{"formula": "BeInAlTe3Se", "sg": "P1", "xc": "rVV10", "remark": "doubtful: it includes the strain energy of another functional's geometry", "energy of mixing ΔE_mix (reference states: BeInAlSe₄ and BeInAlTe₄, both in space group I4̄) [meV atom⁻¹]": 9.890}
{"formula": "In5GaS8", "sg": "I-4", "case": "-2% uniaxial strain along [110]", "xc": "GGA-PBEsol", "remark": "without LO-TO splitting", "maximum zone-center phonon frequency (no LO-TO splitting) [cm-1]": 324}
{"formula": "MnPd₂Pb", "sg": "Fm3̄m", "case": "-1.2% equibiaxial strain in (001)", "xc": "HSE06 hybrid DFT", "remark": "without LO-TO splitting", "maximum zone-center phonon frequency (no LO-TO splitting) [cm-1]": 162}
{"formula": "NiSn", "sg": "P63/mmc", "case": "on the lattice of PtSn", "xc": "r2SCAN meta-GGA", "remark": "without LO-TO splitting", "maximum zone-center phonon frequency (no LO-TO splitting) [cm-1]": 145}
{"formula": "Hf3S4Te2", "sg": "C2/m", "xc": "HSE06+D3(BJ)", "volume per atom [Å^3/atom]": 24}
{"formula": "BaSrTiSe₄", "sg": "P2₁/m", "xc": "r2SCAN+SOC", "volume per atom [Å^3/atom]": 31}
{"formula": "Ga₂Al₅P₄As₃", "sg": "R3m", "xc": "HSE06 hybrid DFT", "conduction-band effective mass [m_0]": 0.34}
{"formula": "Cs₂HfCl₄Br₂", "sg": "I4/mmm", "xc": "optB88-vdW", "remark": "doubtful", "conduction-band effective mass [m_0]": 1.73}